Computed values

With HSE06, we obtain for a nearest-neighbor Hf_{La}–N_{O} pair in A-La2O3 (most stable geometry for each charge state) (remark: the supercell may bias an open shell's anisotropy; not checked against measurements) a dΔE_f/dε for (001) in-plane biaxial strain (positive in tension), q = -1, ε_F = 0 at the VBM of -12 meV/%, a dE_f/dε for uniaxial stress ∥ [100] (ε > 0 in tension, q = -1, E_F = E_VBM, min. over orientations) of -67 meV/% and a strain coefficient of the formation energy (tension positive) for uniaxial loading along [100] with free lateral relaxation, most positive over orientations, charge -1, Fermi level at E_V of 31 meV/%. Calculations on a nearest-neighbor S_{O}–Cu_{i} pair in baddeleyite-type HfO2 (most stable geometry for each charge state) with r2SCAN (remark: the supercell may bias an open shell's anisotropy; not checked against measurements) yield a dΔE_f/dε for (001) in-plane biaxial strain (positive in tension), q = +2, ε_F = 0 at the VBM of -337 meV/% and a ∂E_form/∂ε for [100] uniaxial loading with free lateral relaxation, tensile strain positive, charge +2, Fermi energy at the VBM of -42 meV/%. With r2SCAN, we obtain for Al on Hf's site next to Ti on Hf's site in HfZrO4 [Pc] (an ordered alloy, in its lowest form at each charge) (remark: the pair may not be bound; the supercell may bias an open shell's anisotropy; not checked against measurements) a dΔE_f/dε for (001) in-plane biaxial strain (positive in tension), q = -3, ε_F = 0 at the VBM of -41 meV/% and a ∂E_form/∂ε for [100] uniaxial loading with free lateral relaxation, tensile strain positive, charge -3, Fermi energy at the VBM of 15 meV/%. With r2SCAN, we obtain for a nearest-neighbor Be_{Ga}–Ti_{Ga} pair in β-Ga2O3 [C2/m] (most stable geometry for each charge state) (remark: the supercell may bias an open shell's anisotropy; not checked against measurements) a dΔE_f/dε for (001) in-plane biaxial strain (positive in tension), q = -1, ε_F = 0 at the VBM of 34 meV/% and a ∂E_form/∂ε for [100] uniaxial loading with free lateral relaxation, tensile strain positive, charge -1, Fermi energy at the VBM of 2 meV/%. Calculations on a nearest-neighbor Mg_{Al}–Zn_{Al} pair in α-Al2O3 (most stable geometry for each charge state) with r2SCAN (remark: the supercell may bias an open shell's anisotropy; not checked against measurements) yield a strain derivative of the formation energy in charge state 0 under tensile biaxial strain in the (001) plane of -199 meV/%, a strain derivative of the defect formation energy for uniaxial stress along [100] (tensile strain positive), charge state 0, minimum over defect orientations of -80 meV/% and a strain sensitivity of the defect formation energy under [100] uniaxial tensile stress, signed maximum over orientations (q = 0) of -60 meV/%. With DD-r2SCAN, we obtain for a nearest-neighbor Si_{Y}–Zr_{Y} pair in C-type Y2O3 (most stable geometry for each charge state) (remark: the supercell may bias an open shell's anisotropy; not checked against measurements) a min. slope of formation energy vs. (001) biaxial tensile strain across orientational variants of the defect, q = -1, E_F = VBM of -70 meV/%, an upper bound over defect orientations of the formation energy change per unit tensile biaxial strain in the (001) plane, charge -1, Fermi level at VBM of 90 meV/%, a dE_f/dε for uniaxial stress ∥ [110] (ε > 0 in tension, q = -1, E_F = E_VBM, min. over orientations) of -45 meV/% and a strain coefficient of the formation energy (tension positive) for uniaxial loading along [110] with free lateral relaxation, most positive over orientations, charge -1, Fermi level at E_V of 104 meV/%. Calculations on a nearest-neighbor Ca_{Zr}–Ta_{Zr} pair in monoclinic ZrO2 [P2_1/c] (most stable geometry for each charge state) with r2SCAN (remark: the supercell may bias an open shell's anisotropy; not checked against measurements) yield a dΔE_f/dε for (001) in-plane biaxial strain (positive in tension), q = -2, ε_F = 0 at the VBM of -145 meV/% and a ∂E_form/∂ε for [100] uniaxial loading with free lateral relaxation, tensile strain positive, charge -2, Fermi energy at the VBM of -108 meV/%. Calculations on a nearest-neighbor P_{Si}–Y_{Zr} pair in zircon-type ZrSiO4 (most stable geometry for each charge state) with HSE06 (remark: the supercell may bias an open shell's anisotropy; not checked against measurements) yield a dΔE_f/dε for (001) in-plane biaxial strain (positive in tension), q = +1, ε_F = 0 at the VBM of -201 meV/%, a dE_f/dε for uniaxial stress ∥ [100] (ε > 0 in tension, q = +1, E_F = E_VBM, min. over orientations) of -113 meV/% and a strain coefficient of the formation energy (tension positive) for uniaxial loading along [100] with free lateral relaxation, most positive over orientations, charge +1, Fermi level at E_V of -80 meV/%. Calculations on a nearest-neighbor Li_{Mg}–N_{O} pair in MgO (most stable geometry for each charge state) with DD-r2SCAN (remark: the supercell may bias an open shell's anisotropy; not checked against measurements) yield a min. slope of formation energy vs. (001) biaxial tensile strain across orientational variants of the defect, q = -1, E_F = VBM of -61 meV/%, an upper bound over defect orientations of the formation energy change per unit tensile biaxial strain in the (001) plane, charge -1, Fermi level at VBM of -50 meV/%, a dE_f/dε for uniaxial stress ∥ [110] (ε > 0 in tension, q = -1, E_F = E_VBM, min. over orientations) of -28 meV/% and a strain coefficient of the formation energy (tension positive) for uniaxial loading along [110] with free lateral relaxation, most positive over orientations, charge -1, Fermi level at E_V of -23 meV/%. Calculations on a nearest-neighbor N_{O}–Zn_{In} pair in cubic In2O3 (most stable geometry for each charge state) with DD-r2SCAN (remark: the supercell may bias an open shell's anisotropy; not checked against measurements) yield a min. slope of formation energy vs. (001) biaxial tensile strain across orientational variants of the defect, q = +2, E_F = VBM of -90 meV/%, an upper bound over defect orientations of the formation energy change per unit tensile biaxial strain in the (001) plane, charge +2, Fermi level at VBM of 19 meV/%, a dE_f/dε for uniaxial stress ∥ [110] (ε > 0 in tension, q = +2, E_F = E_VBM, min. over orientations) of -36 meV/% and a strain coefficient of the formation energy (tension positive) for uniaxial loading along [110] with free lateral relaxation, most positive over orientations, charge +2, Fermi level at E_V of 38 meV/%. Calculations on a nearest-neighbor C_{O}–Hf_{Si} pair in α-quartz SiO2 [P3_221] (most stable geometry for each charge state) with DD-r2SCAN (remark: depends on the cell's size; the supercell may bias an open shell's anisotropy; not checked against measurements) yield a dΔE_f/dε for (001) in-plane biaxial strain (positive in tension), q = +1, ε_F = 0 at the VBM of -110 meV/%, a dE_f/dε for uniaxial stress ∥ [100] (ε > 0 in tension, q = +1, E_F = E_VBM, min. over orientations) of -154 meV/% and a strain coefficient of the formation energy (tension positive) for uniaxial loading along [100] with free lateral relaxation, most positive over orientations, charge +1, Fermi level at E_V of 55 meV/%.